First-principles data

MgPd5As2 (C2/m) was studied in r2SCAN meta-GGA, where its quadrupole coupling size (As) equals 16.3 MHz and its highest NQR line (As) equals 8.37 MHz.
melilite-type Na2ZnV2O7 was studied in r2SCAN meta-GGA, where its mean Bader charge (Na) equals 0.91 e, its mean Bader charge (Zn) equals 1.39 e, its mean Bader charge (V) equals 2.24 e and its mean Bader charge (O) equals -1.10 e.
CoVO3 (P-1) was studied in r2SCAN+U, where its elastic constant (C45) equals 2.5 GPa, its elastic constant (C46) equals -0.5 GPa and its elastic constant (C56) equals -4.8 GPa.
Within r2SCAN meta-GGA, Sr2Zn3 (Immm) is found to have a nearest neighbours (Zn–Zn) of 2.59 Å and a nearest neighbours (Sr–Zn) of 3.34 Å.
Within r2SCAN meta-GGA, Zr6NbBi2 (P-62m) is found to have an interband ε2 (0.5 eV) of 76, an interband ε2 (0.75 eV) of 59, an interband ε2 (1 eV) of 41, an interband ε2 (1.25 eV) of 33, an interband ε2 (1.5 eV) of 26 and an interband ε2 (2 eV) of 23.
CaLa3Cu2 (Pmc2_1) was studied in r2SCAN meta-GGA, where its electrons per atom (filled shells, La 5d) equals 2.6, its band centre from the Fermi level (filled shells, La 5d) equals -1.33 eV, its electrons per atom (filled shells, La 4f) equals 0.1, its band centre from the Fermi level (filled shells, La 4f) equals -1.18 eV, its electrons per atom (filled shells, Cu 3d) equals 9.7 and its band centre from the Fermi level (filled shells, Cu 3d) equals -3.12 eV.
Tutton salt (NH4)2Fe(SO4)2·6H2O was studied in r2SCAN+U+rVV10, where its site moments (Fe) equals 3.50 μB.
Na2Cd2PoO6 (C2/m) was studied in r2SCAN meta-GGA, where its field gradient Vzz (Na) equals -0.56 ×10²¹ V/m², its field gradient's asymmetry (Na) equals 0.63, its quadrupole coupling size (Na) equals 1.40 MHz, its highest NQR line (Na) equals 0.744 MHz, its field gradient Vzz (Cd) equals 8.24 ×10²¹ V/m² and its field gradient's asymmetry (Cd) equals 0.23.
Within r2SCAN meta-GGA, Ba2SrCa (F-43m) is found to have a shear modulus of 6.7 GPa, a Young's modulus of 16.8 GPa, a Poisson ratio of 0.25, a density of 2.98 g/cm³, a hydrostatic bulk modulus of 11.1 GPa and a universal anisotropy index of 4.5.
Within r2SCAN+U, SrCmVO4 (Aem2) is found to have a field gradient Vzz (Sr) of -5.04 ×10²¹ V/m², a field gradient's asymmetry (Sr) of 0.14, a quadrupole coupling size (Sr) of 37.2 MHz, a highest NQR line (Sr) of 6.19 MHz, a field gradient Vzz (V) of 5.52 ×10²¹ V/m² and a field gradient's asymmetry (V) of 0.76.
Sc6RuPd5 (Cmmm) was studied in r2SCAN meta-GGA, where its states at the Fermi level equals 0.58 per eV per atom.
Within r2SCAN meta-GGA, ScNbRu2 (P4/mmm) is found to have an electrons per atom (filled shells, Sc 3d) of 1.8, a band centre from the Fermi level (filled shells, Sc 3d) of -2.67 eV, an electrons per atom (filled shells, Nb 4d) of 4.0, a band centre from the Fermi level (filled shells, Nb 4d) of -3.20 eV, an electrons per atom (filled shells, Ru 4d) of 7.4 and a band centre from the Fermi level (filled shells, Ru 4d) of -2.86 eV.
Ba2PmInS5 (Cmc21) was studied in r2SCAN+rVV10 shifted to the HSE06 gap, where its refractive index at long wavelengths equals 2.33, its electronic permittivity equals 5.44, its refractive index at 589 nm equals 2.46, its birefringence at long wavelengths equals 0.044, its birefringence at 589 nm equals 0.055 and its onset of direct absorption at 1 per μm equals 2.73 eV.
MgPt2Cu (Cmmm) was studied in r2SCAN meta-GGA, where its absorption of a small sphere in water (400 to 700 nm) equals 17 μm²/μm³ and its absorption of a small sphere in water (700 to 1350 nm) equals 5.8 μm²/μm³.
AgInSn3 (C2/m) was studied in r2SCAN meta-GGA, where its unscreened plasma energy of free electrons equals 6.04 eV, its least unscreened plasma energy over polarisations equals 5.59 eV, its lowest plasmon equals 12.24 eV, its plasmonic quality −ε1/ε2 at 633 nm equals 0.93, its sunlight absorbed by an opaque piece equals 20 % and its daylight through a 10 nm film equals 13 %.
Rh3GaB (P6_3/mmc) was studied in r2SCAN meta-GGA, where its states at the Fermi level equals 0.74 per eV per atom.